First-principles data

r²SCAN+rVV10 gives a ThGe2(111) slab (Cmmm) a work function of 3.80 eV.
r²SCAN+rVV10 gives a B2 ZnNi(110) slab a work function of 4.92 eV.
r²SCAN gives a Hf6CN2(101) slab (P-31m) a work function of 3.18 eV.
r²SCAN gives a Co6Sc12Te(211) slab (Im-3) a work function of 3.08 eV.
r²SCAN predicts that the (010) surface of Ta3S2 (Aem2) has a work function of 4.91 eV.
r²SCAN predicts that a Ga3V12Ge(122) slab (Pmmm) has a work function of 4.05 eV.
r²SCAN gives a NiZrGe(201) slab (Pnma) (no spin) a work function of 3.79 eV.
r²SCAN predicts that the (10-1) surface of K4Au8Ga (C2/m) has a work function of 2.91 eV.
PBEsol predicts that the (11-22) surface of Zr3Ti2Si3 (P63/mcm) has a work function of 3.80 eV.
r²SCAN gives a Zn2PtCa(170) slab (Cmcm) a work function of 3.26 eV.
r²SCAN gives a Ta2HfB4(107) slab (Immm) a work function of 4.57 eV.
r²SCAN predicts that an AlNiTa4(100) slab (P4/mcc) (no spin) has a work function of 4.26 eV.
r²SCAN predicts that the (0001) surface of In2TeSe2 (R-3m) has a work function of 5.82 eV.
r²SCAN predicts that the (201) surface of Sc2Au2Sn (P4/mbm) has a work function of 3.68 eV.
r²SCAN predicts that a Cd3PdLi(151) slab (Cmcm) has a work function of 4.14 eV.
r²SCAN predicts that an Ir2Mg4B3(110) slab (C2/m) has a work function of 3.14 eV.
r²SCAN gives a Rh6VTi5(112) slab (Immm) a work function of 4.09 eV.
r²SCAN predicts that a Fe4Tc(110) slab (Fmmm) has a work function of 4.17 eV.
r²SCAN predicts that a Cu2Mg(331) slab (Fd-3m) has a work function of 3.83 eV.
r²SCAN predicts that a Bi2CrTi4(110) slab (I4/mcm) (no spin) has a work function of 4.91 eV.
r²SCAN gives a L21 AlPd2Sc(331) slab a work function of 3.67 eV.
r²SCAN gives a Pd5Ba(30-31) slab (P6/mmm) a work function of 3.81 eV.
r²SCAN gives a Ga4NiTb(010) slab (Cmcm) (no spin) a work function of 4.30 eV.
r²SCAN gives a Rh2ThSi2(103) slab (I4/mmm) a work function of 3.94 eV.
r²SCAN gives an Ir6NbTi5(121) slab (Immm) a work function of 4.02 eV.
r²SCAN predicts that the (101) surface of Ti2Pt3 (Cmcm) has a work function of 4.22 eV.
r²SCAN gives a CeB4(201) slab (P4/mbm) a work function of 3.29 eV.
r²SCAN gives a Ru4V3Si(10-11) slab (R-3m) a work function of 4.32 eV.
r²SCAN+rVV10 predicts that a V2Ti2C3(101) slab (C2/m) has a work function of 4.14 eV.
r²SCAN+rVV10 gives an InAu2Ca(331) slab (Fm-3m) a work function of 3.84 eV.
r²SCAN predicts that a GaMo2C MAX phase(10-12) slab has a work function of 3.93 eV.
r²SCAN+rVV10 gives a Cd3PdRb(010) slab (Imma) a work function of 2.61 eV.